TaWO4 [No. 113], -1.5% uniaxial strain along [100]
functional: DFT (r2SCAN)
density of states within about 0.4 eV of the Fermi level: 0.336 states/eV per atom
energy relative to the unstrained cell: 1.414 meV/atom
uniaxial stress, positive in tension: -2.423 GPa

Zr4SSeTe6 [No. 6]
functional: rev-vdW-DF2
remark: doubtful
density of states within about 0.4 eV of the Fermi level: 0.492 states/eV per atom

Ni8GeSi7 [Cm]
functional: DFT (r2SCAN)
density of states within about 0.4 eV of the Fermi level: 0.278 states/eV per atom

Pt4Na7Sb [No. 146]
functional: DFT (PBEsol)
density of states within about 0.4 eV of the Fermi level: 0.328 states/eV per atom

Cr2MnSb3 [No. 164], +1% biaxial strain in the (0001) plane, other dimensions held
functional: DFT (r2SCAN)
density of states within about 0.4 eV of the Fermi level: 0.439 states/eV per atom
spin polarisation near the Fermi level: 27.84 %
largest spin moment on one atom: 3.542 μB

Y3ScGa2N6 [No. 47]
functional: DFT (LDA)
density of states within about 0.4 eV of the Fermi level: 0.108 states/eV per atom

In3Au5O4 [No. 8]
functional: DFT (PBEsol)
density of states within about 0.4 eV of the Fermi level: 0.175 states/eV per atom

FeN [No. 139]
functional: DFT (PBEsol)
density of states within about 0.4 eV of the Fermi level: 1.131 states/eV per atom
largest spin moment on one atom: 1.989 μB

RuCo3NiSi10 [No. 44]
functional: DFT (LDA)
density of states within about 0.4 eV of the Fermi level: 0.365 states/eV per atom

HfTi5C3N3 [Cm]
functional: AM05
density of states within about 0.4 eV of the Fermi level: 0.310 states/eV per atom

alpha-Ta5Si3, -1% biaxial strain in the (001) plane
functional: DFT (LDA)
density of states within about 0.4 eV of the Fermi level: 0.357 states/eV per atom
energy relative to the unstrained cell: 4.410 meV/atom
mean in-plane stress, positive in tension: -4.613 GPa

NbVN2 [No. 25]
functional: DFT (PBEsol)
density of states within about 0.4 eV of the Fermi level: 0.178 states/eV per atom